DFT results

formula	space group	system	method	remark	result
amorphous phase of InGaZnO4 (3 K/ps quench)	-	O atom (neighbours Ga at 1.88 Å (which has 4 O), Zn at 2.00 Å (3 O), Zn at 2.10 Å (4 O), In at 2.18 Å (5 O); 2.97 Å from the defect) at an O vacancy (charge +2; the missing O was bonded to 1 In, 1 Ga and 2 Zn; nearest metals Zn at 2.2 Å, In at 2.5 Å, Ga at 2.7 Å, Zn at 3.0 Å and In at 3.5 Å)	HSE06 on r2SCAN geometries	such values missed their lab check; a learned potential made the glass; includes a lasting rearrangement of the glass	quadrupole coupling C_Q of ¹⁷O -2.41 MHz; field-gradient asymmetry η 0.57
gas-phase reaction Al(MeCp)Cl2 → Al(MeCp)Cl + Cl	-	-	r2SCAN+rVV10//PBE0-D3(BJ)	not checked against measurements	reaction enthalpy at 298 K 466.1 kJ/mol
amorphous In-Ga-Zn oxide (In:Ga:Zn = 10:1:1)	-	Zn atom (bonded to 4 O; to 5 O without the defect; 2.43 Å from the defect) at an O vacancy holding one H (charge +1; as H on metal; the missing O was bonded to 3 In and 1 Zn; nearest metals In at 2.1 Å, In at 2.2 Å, Zn at 2.4 Å, In at 2.8 Å and In at 3.4 Å)	LAK on r2SCAN geometries	such values missed their lab check; a learned potential made the glass	quadrupole coupling C_Q of ⁶⁷Zn 30.6 MHz
CH3C(CH)NH adsorbed on the Al/Ni-terminated NiAl(110) surface	-	-	r2SCAN+rVV10//rev-vdW-DF2	the same calculation in rev-vdW-DF2 missed its lab check	formation energy (against CH4(g), NH3(g) and H2(g)) 2.97 eV
adsorbed HCHO on TMS-capped α-cristobalite SiO2(101), 2.4 O-TMS/nm² and 2.4 OH/nm²	-	undissociated, 0.61 molecules/nm²	RPBE-D3//r2SCAN+rVV10	not checked against measurements; distant slab atoms move, so it may depend on the cell's size; one of several forms of this termination; at best metastable, as a reacted form is lower in r2SCAN+rVV10	adsorption energy (negative if bound) -0.47 eV
porous OSG (SiCOH) with CH3/Si = 2/3 (Si27C18O45H54 cell)	-	reaction Si-O + H2O → Si-OH + H-O of one molecule with one Si-O bond, site selected as typical, Si–O distance 1.62 Å, first shell of 3 O and 1 C for the attacked Si and 2 Si for the leaving O, Si–O–Si = 141°	transition-state theory on r2SCAN+rVV10	not checked against measurements; the glass is a bond-switching model; may be several orders of magnitude too high; no tunnelling or back reaction	log10 of the rate constant in s⁻¹ (once the molecule is beside the bond, 25 °C) -15.5; log10 of the rate per bond in s⁻¹ (in equilibrium with the gas at 1 bar, 25 °C) -17.2
4H-SiC	P63mc	Zr on C's site, 4H polytype, quasi-cubic (k) C site, charge +1, 1 unpaired electron, Zr relaxed off the site	r2SCAN meta-GGA	-	displacement of Zr from the lattice site 0.97 Å
B2 RuAl	Pm-3m	Y on Al's site	DFT (PBEsol)	not checked against measurements	relaxation volume 11.4 Å³; slope of the formation energy with tensile biaxial strain in the (001) plane -164 meV/%; slope of the formation energy with tensile strain under uniaxial stress along [100] -56 meV/%
t-HfO2 (101) slab in vacuum (P42/nmc, 3 cation layers)	-	top and bottom surfaces each with 4 H2O added per 45 Å², Miller indices of the 3.6 × 3.6 × 5.2 Å cell	r2SCAN+rVV10	not checked against measurements; it may have no barrier to the lower form; sensitive to the arrangement of H; only metastable; the k-mesh can miss a band edge	ionisation energy (mean of both faces) 5.82 eV; electron affinity (mean of both faces) 1.04 eV; theoretical band gap (counting any surface states) 4.78 eV
clean (0001) surface of ruthenium	-	tetrakis(ethylmethylamido)hafnium adsorbed on a full inhibitor layer of butanethiol (bound by BuSH → C4H9S* + ½ H2; 5.7 per nm²), less one molecule per cell,, 1.57 nm² slab cell, gas phase at 10 Pa	transition-state theory on optB88-vdW//r2SCAN+rVV10	not checked against measurements; with estimated vibrations	log10 of the equilibrium fractional coverage by the intact molecule, ignoring reactions (250 °C) -7.8
CF4(ads) → CF3(ads) + F(ads) on the Rh(111) surface	-	-	harmonic transition-state theory on rev-vdW-DF2	this method missed its lab check on barriers	log10 of the forward rate constant in s⁻¹ (200 °C) -7.6; log10 of the forward rate constant in s⁻¹ (300 °C) -3.9; log10 of the forward rate constant in s⁻¹ (400 °C) -1.2; log10 of the backward rate constant in s⁻¹ (300 °C, per site at unit coverages) -5.2; log10 of the reaction probability per collision from the gas (300 °C) -17.3
a-InGaZnO (In:Ga:Zn = 5:1:6)	-	O atom (bonded to 4 In at 2.13 to 2.55 Å), quenched structure 3, no defects	LAK on r2SCAN geometries	such values missed their lab check; a learned potential made the glass	quadrupole coupling C_Q of ¹⁷O 2.56 MHz
wurtzite Al0.67Sc0.33N with Ca on 6.25% of the cation sites and compensating vacancies on 2.08% of the N sites	-	zero pressure, one Al29Sc16Ca3N47 SQS, single-domain state	HSE06 hybrid DFT	not checked against measurements	elastic constant C11 264 GPa; elastic constant C12 134 GPa; elastic constant C13 121 GPa; elastic constant C33 196 GPa; elastic constant C44 96 GPa
H-covered Si0.5Ge0.5(100) surface (2×1, 1 H on each dimer atom)	-	etch step (*Ge)2(*GeH)Si(OH) + H2O(g) → (*Ge)(*GeH)Si(OH)2 + *GeH (H2O breaking the Si-Ge back bond), Si site with initial bond lengths Si-O 1.66 Å and Si-Ge 2.39, 2.39, 2.46 Å, breaking the 2.39 Å bond, 1.22 nm² cell	HSE06-D3(BJ)//r2SCAN+rVV10 with a ωB97M-V cluster correction	not checked against measurements; one random arrangement of the alloy	adsorption energy before reaction (negative if bound) -0.48 eV; reaction energy (from the separated reactants to the product) -0.35 eV
reaction Hf(N(CH3)2)2(NH3)* → Hf(N(CH3)2)2(NH2)* + H* on Hf/N-terminated HfN(100)	-	-	harmonic transition-state theory on RPBE//rev-vdW-DF2	the program warned about an electronic state; the barrier may be too low, as DFT didn't follow the whole path	log10 of the forward rate constant in s⁻¹ (200 °C) 7.4; log10 of the forward rate constant in s⁻¹ (300 °C) 8.2; log10 of the forward rate constant in s⁻¹ (400 °C) 8.7; log10 of the backward rate constant in s⁻¹ (300 °C, per site at unit coverages) 2.1
OH-terminated AlN(0001) with H2O replacing OH on one in four of the top Al atoms	-	Cl atom (bonded to Hf; accepting 3 H bonds from O; one of 4 alike) of intact adsorbed HfCl4, at a coverage of 1.00/nm²	r2SCAN on r2SCAN+rVV10 geometries	the slab has an unscreened polarization field; the surface is metastable, as it has a lower form; at best metastable, as a reacted form is lower; a bond of the surface opens	Bader charge of Cl (ground state) -0.69 e; Bader charge of Cl (with the core hole, counting its charge) 0.03 e; adsorbate's gain of Bader electrons with the core hole (which overstates the charge transfer) 0.17; range of the initial-state Cl 2p3/2 shifts over the like atoms (highest less lowest) 0.35 eV
isolated Y atom on defective free-standing ML 1T-SnS2 (one V_S, upper S sublayer)	-	at its most stable site	r2SCAN+rVV10	-	height above the sheet's mid-plane 0.27 Å; Bader charge of Y 1.97 e; Hirshfeld moment of Y 0.03 μB; net spin moment 1 μB; shortest Y-S distance 2.67 Å; shortest Y-Sn distance 3.33 Å
CH occupying one Se site in an unsupported 1T-phase PtSe2 monolayer	-	-	dielectric-dependent range-separated hybrid r2SCAN	such values missed their lab check	transition level above valence band (+1/0) 0.32 eV; transition level below conduction band (+1/0) 2.15 eV; transition level relative to the vacuum level (+1/0) -6.12 eV; transition level above valence band (0/-1) 1.10 eV; transition level below conduction band (0/-1) 1.37 eV; transition level relative to the vacuum level (0/-1) -5.34 eV
a-InGaZnO (In:Ga:Zn = 1:3:2)	-	Zn atom (bonded to 4 O at 1.95 to 1.99 Å), quenched structure 2, no defects	LAK on r2SCAN geometries	such values missed their lab check; a learned potential made the glass; the sign means little, as η is near 1	quadrupole coupling C_Q of ⁶⁷Zn 10.2 MHz
the gas-phase dissociative ionization e⁻ + BHEt → BEt + H⁺ + 2 e⁻	-	-	B2GP-PLYP-D3(BJ)//ωB97X-D3(BJ)	not checked against measurements	thermochemical threshold energy at 0 K 16.83 eV
gaseous CH3CH2CHCH	-	-	ωB97M-V//ωB97X-D3(BJ)	not checked against measurements	adiabatic ionization energy (the cation is rearranged) 7.04 eV
GaN (gallium mononitride)	-	interstitial sodium	DD-RSH-CAM	a lower state may be missing; this method missed its lab check	highest stable charge 1 e; lowest stable charge 0.00 e
the reaction BHF2* → BHF* + F* on Mo(111)	-	-	rev-vdW-DF2	not checked against measurements	reaction energy (each species adsorbed separately) -0.31 eV
C at the Σ13 (431)[-111] symmetric tilt grain boundary in fcc Cu	-	most stable site, one solute atom per 0.98 nm²	r2SCAN meta-GGA	-	shortest C-Cu distance from the solute 1.95 Å; Bader charge of the C solute -1.01 e; Voronoi volume of the C solute 7.9 Å³
amorphous WO3 surface bearing 4.1 OH groups per square nanometer, a model of the native oxide on W metal	-	MoO2Br2 adsorbed, slab cell with a surface area of 1.46 nm²	r2SCAN+rVV10	not checked against measurements; one patch of a glass that a learned potential made	molecular adsorption energy (negative if bound) -0.79 eV
a-SiCN:H with 39 at.% H (modeled as Si36N22C28H54)	-	reaction Si-C + H2O → Si-OH + H-C of one molecule with one Si-C bond, one typical scissile bond of 1.85 Å, first coordination shell of the attacked Si: 1 H, 1 N, 2 C, of the leaving C: 1 H, 3 Si at 106°, 110° and 116° from the bond	r2SCAN on r2SCAN+rVV10 geometries	the same calculation in r2SCAN+rVV10 missed its lab check on reaction energies; the glass is a bond-switching model	reaction energy (from the free gas and the empty glass, negative if favourable) 0.62 eV
(321) twin boundary in WSi2 with the C11b structure	-	-	r2SCAN meta-GGA	not checked against measurements	work of separation 3.43 J/m²
a-Si3N4 slab terminated by NH2 (4.3 nm⁻²) and NH (4.3 nm⁻²)	-	reaction MoF6 → MoF5* + F* at a full inhibitor layer of acetic acid (bound by AcOH + NH2* → C2H3O2* + NH3; 4.3 per nm²), 1.16 nm² slab cell, gas phase at 10 Pa	transition-state theory on HSE06-D3(BJ)//r2SCAN+rVV10	not checked against measurements; from a constrained structure, not a true saddle; its edge-sharing tetrahedra may be unusually reactive; its electronic state is in doubt; one patch of a glass that a learned potential made; the slab has a lower form; with estimated vibrations	Arrhenius activation energy of the reaction from the adsorbed state (400 °C) 0.30 eV; log10 of the rate constant of the reaction from the adsorbed state in s⁻¹ (400 °C) 8.8; log10 of the forward rate per site in s⁻¹, ignoring the reverse reaction (400 °C) -1.1
AlN in the NaCl (B1) structure containing 16.7% calcium and 8.33% tantalum on the metal sites	-	cell and ions relaxed to zero stress, single Al36Ca8Ta4N48 SQS cell	r2SCAN meta-GGA	the same calculation in r2SCAN+rVV10 missed its lab check	energy relative to the wurtzite phase 301.7 meV per formula unit
gaseous iPrCp	-	name: isopropylcyclopentadienyl radical	ωB97M-V//ωB97X-D3(BJ)	not checked against measurements; spin-contaminated	vertical ionization energy 7.85 eV
TaC (tantalum(IV) carbide)	No. 225	ruthenium diffusing by the vacancy mechanism, Ta-site substitutional–vacancy pair, vacancy also on the Ta site	r2SCAN meta-GGA	-	Bader charge of Ru (in the lowest state) 0.69 e; magnetic moment of Ru (in the lowest state) 0.0 μB; relaxation volume (in the lowest state) -3.7 Å³; shortest Ru-C distance (in the lowest state) 2.21 Å
gas-phase dissociation HfCp2Cl2 → HfCpCl2 + Cp	-	-	ωB97M-V//ωB97X-D3(BJ)	not checked against measurements	bond dissociation energy at 0 K 4.01 eV